Calculated properties

gas-phase reaction In(OAc) → In + OAc
functional: PBE0-D3(BJ)
remark: not checked against measurements; spin-orbit coupling is treated only roughly
bond dissociation enthalpy at 298 K: 404.4 kJ mol⁻¹
ΔrS(298 K, 1 bar): 122 J/(mol K)